Simulation summary

* H-decorated O vacancy near the Al<sub>2</sub>O<sub>3</sub> interface on the In-terminated InAs(001) surface, 0.4 Å into the amorphous Al2O3 from interface 1, the upper cation-terminated (001) face of InAs against Al2O3: r2SCAN (remark: one site in one model; shallow levels aren't counted; includes a wider rearrangement of the stack) sole stable charge state within the InAs band gap 1 e